When a C atom (in a molecule with no bond to the surface; bonded to 2 H and 2 C; C-C 1.52 to 1.53 Å) of intact adsorbed BuPO3H2 on α-cristobalite SiO2(101) with 4.9 single silanols per nm² (coverage 0.61 per nm²) is calculated with r2SCAN on r2SCAN+rVV10 geometries, the C Bader charge (ground state) is 0.03 e, the final-state Bader charge of C, including the core-hole charge is -1.10 e and the gain in QTAIM electron population of the adsorbate due to the core hole (exaggerates the charge transfer) is 0.04.